DFT results

Calculations on Ni at the Σ5 (210)[001] symmetric tilt grain boundary in fcc Rh (substituting for Rh 1.1 Å from the boundary plane, one solute atom per 0.81 nm²) with r2SCAN (remark: this method missed its lab check) yield an energy of the segregated solute minus that of the solute on a substitutional site in bulk Rh of -0.19 eV.